Simulation summary

HSE06 gives the tetragonal ordered In$_{0.6}$Al$_{0.4}$Sb (100) surface [I-4m2] (slab thickness = 6.8 Å) an electron affinity of 4.46 eV. r2SCAN+SOC predicts that the tetragonal InPd$_2$Ti$_2$ (100) surface [P4/mbm] (slab thickness = 7.4 Å) has a D(E) averaged from about 0.2 eV below to about 0.2 eV above E$_F$ of 1.035 states/eV per atom. PBEsol gives the cubic F$_6$NaRe (001) surface [Fm-3m] (slab thickness = 12.6 Å) a magnetization M of 0.25 μ_B/atom. mBEEF gives the orthorhombic AsBiSe (110) surface [Pnma] (slab thickness = 3.5 Å) (remark: doubtful: it includes the strain energy of another functional's geometry) an E$_{surf}$ of 0.21 J/m^2.